## K5Li2PrF10 (Pnma)
HSE06 results
remark: 4f levels left out
calculated band gap: 8.81 eV

## Eu(SH)I (P63mc)
r²SCAN+rVV10 results
abs(m<sub>spin</sub>) on Eu (SOC): 6.83 Bohr magnetons
total spin magnetization with SOC: 6.98 μB per formula unit

## In<sub>2</sub>IrO<sub>6</sub> (P4<sub>2</sub>/mnm, #136)
r2SCAN results
Neel temperature: 41 K
mean-field transition temperature T<sub>MF</sub>: 97 K
Weiss temperature: -49 K
total magnon bandwidth W<sub>mag</sub>: 61 meV
spin-wave velocity along the fastest direction: 31 km s⁻¹

## CeYH<sub>2</sub>I<sub>4</sub> (P-6m2, #187)
r²SCAN+rVV10 results
abs(m<sub>spin</sub>) on Ce (SOC): 0.92 Bohr magnetons
total spin magnetization with SOC: 0.99 μB per formula unit

## TaPdTe2 (P21/c)
r²SCAN+rVV10 results
formation energy per atom: -0.40 eV/atom

## Sc2MgPd (P4/mmm)
r2SCAN results
mean atomic volume: 20.5 Å3/atom

## LaNi<sub>4</sub>Zn (P-6m2, #187)
r2SCAN results
remark: metallic, and in good metals electrons carry most of the heat
Pugh's ductility index (B/G): 2.49
P-wave velocity V<sub>P</sub>: 4.99 km s⁻¹
transverse wave speed c<sub>T</sub>: 2.55 km s⁻¹
mean sound speed: 2.86 km s⁻¹
Debye temperature (Θ<sub>D</sub>): 349 K
minimal lattice thermal conductivity (k<sub>min</sub>): 0.94 W/mK

## SrAuSi<sub>3</sub> (I4mm, #107)
r2SCAN results
Au 5d orbital occupancy per atom: 9.5
gold 5d band centre (filled states only, Fermi level at zero): -6.03 eV
Si 3p orbital occupancy per atom: 3.0
silicon 3p band centre (filled states only, Fermi level at zero): -3.92 eV

## Ta<sub>2</sub>FeB<sub>2</sub> (Cmmm, #65)
r2SCAN results
plasma frequency ω<sub>p</sub>: 2.34 eV
rms Fermi velocity ⟨v_F²⟩^(1/2): 3.41 ×10⁵ m/s
ρ·λ: 33.4 ×10⁻¹⁶ Ω m²
ω<sub>p</sub>,min: 2.11 eV
ħω_p (max): 2.71 eV
ρλ along the most favorable axis: 25.7 ×10⁻¹⁶ Ω m²

## Au5Zn4Ga (P4/mmm)
r2SCAN results
average net Bader charge per Au atom: -0.62 e
average net Bader charge per Zn atom: 0.63 e
average net Bader charge per Ga atom: 0.55 e

## Ti3VTe8 (R-3m)
r²SCAN+rVV10 results
plasma frequency ω<sub>p</sub>: 1.73 eV
rms Fermi velocity ⟨v_F²⟩^(1/2): 2.84 ×10⁵ m/s
ρ·λ: 63.2 ×10⁻¹⁶ Ω m²
ω<sub>p</sub>,min: 0.48 eV
ħω_p (max): 2.09 eV
ρλ along the most favorable axis: 45.2 ×10⁻¹⁶ Ω m²

## BaAcGaS<sub>4</sub> (P2<sub>1</sub>/m, #11)
r²SCAN+rVV10 shifted to the HSE06 gap results
real part of the refractive index for E ∥ b at 589 nm: 2.35
index of refraction at 44° to the a-axis for a wavelength of 589 nm: 2.36
RI at 589 nm (26° from the c axis): 2.41

## Ca3In2Si3O12 (Ia-3d)
r2SCAN results
effective mass of electrons: 0.44 m₀

## ordered Ba<sub>0.75</sub>Ca<sub>0.25</sub>Mg<sub>2</sub> (R3m, #160)
r2SCAN results
calculated band gap: 0.00 eV

## TlBi<sub>4</sub>F<sub>13</sub> (I-4, #82)
r2SCAN results
Bi 6p orbital occupancy per atom: 1.0
barycentre of the filled part of the Bi 6p band referenced to the valence band edge E<sub>v</sub>: -4.29 eV
F 2p orbital occupancy per atom: 5.6
barycentre of the filled part of the F 2p band referenced to the valence band edge E<sub>v</sub>: -3.06 eV

## LaIrH<sub>6</sub> (R-3m, #166)
r2SCAN results
mean atomic volume: 9.7 Å3/atom